* HfO2 in Pca21, Ti on Hf's site next to a vacancy of O, charge -2, spin 1, on the O site with 4 Hf at a mean 2.18 Å, about C1 symmetry, nucleus: O with 2 Hf at 2.04 Å and 1 Ti at 2.19 Å, 2.19 Å from the atom with the most spin: r2SCAN on HSE06 geometries (remark: the electron may be partly the host's own; the sign means little, as η is near 1) ¹⁷O quadrupolar coupling constant C$_{Q}$ -1.22 MHz
* monoclinic zirconium oxide in No. 14, Al$_\text{Zr}$–Ta$_\text{Zr}$, charge -1, spin 1/2, about C1 symmetry, nucleus: O with 1 Al at 2.08 Å, 2 Zr at 2.15 to 2.46 Å and 1 Ta at 2.23 Å, 2.23 Å from the atom with the most spin: r2SCAN on HSE06 geometries ¹⁷O quadrupolar coupling constant C$_{Q}$ 1.69 MHz, spin-up minus spin-down electron count in the atom's Voronoi cell 0.031 electrons
* alpha-aluminium oxide, Hf$_\text{Al}$–Hf$_\text{Al}$, charge 0, spin 1, about Ci symmetry, nucleus: O with 3 Al at 1.83 to 1.98 Å and 1 Hf at 2.08 Å, 2.08 Å from the atom with the most spin, mean of 2 alike: DD-PBE0 on HSE06 geometries (remark: the ground state is unsure; the sign means little, as η is near 1) ¹⁷O quadrupolar coupling constant C$_{Q}$ -2.04 MHz
* rutile GeO2 in P42/mnm, Ga on Ge's site, charge 0, spin 1/2, about Cs symmetry, nucleus: O with 2 Ge at 1.97 to 2.00 Å and 1 Ga at 2.06 Å, with the most spin: r2SCAN on HSE06 geometries ¹⁷O quadrupolar coupling constant C$_{Q}$ -3.02 MHz, spin-up minus spin-down electron count in the atom's Voronoi cell 0.461 electrons
* hafnium orthosilicate (HfSiO$_{4}$) in No. 141, Ti$_\text{Hf}$–V$_\text{O}$, charge +1, spin 1/2, about Cs symmetry, nucleus: O with 1 Si at 1.62 Å, 1 Ti at 2.07 Å and 1 Hf at 2.29 Å, 2.07 Å from the atom with the most spin, mean of 2 alike: DD-PBE0 on HSE06 geometries (remark: the sign means little, as η is near 1) ¹⁷O quadrupolar coupling constant C$_{Q}$ -3.05 MHz
* rutile TiO2 in P42/mnm, F on O's site next to F on O's site, charge 0, spin 1, about C2 symmetry, nucleus: O with 3 Ti at 1.87 to 2.02 Å, 2.02 Å from the atom with the most spin, mean of 2 alike: PBEsol on HSE06 geometries (remark: the sign means little, as η is near 1) ¹⁷O quadrupolar coupling constant C$_{Q}$ 0.92 MHz
* zinc(II) oxide (ZnO), N$_\text{O}$–Na$_\text{Zn}$, charge +2, spin 1, about C1 symmetry, nucleus: O with 1 N at 1.25 Å, 1 Zn at 2.11 Å and 1 Na at 2.21 Å, 1.25 Å from the atom with the most spin: r2SCAN on HSE06 geometries ¹⁷O quadrupolar coupling constant C$_{Q}$ -7.24 MHz, spin-up minus spin-down electron count in the atom's Voronoi cell 0.590 electrons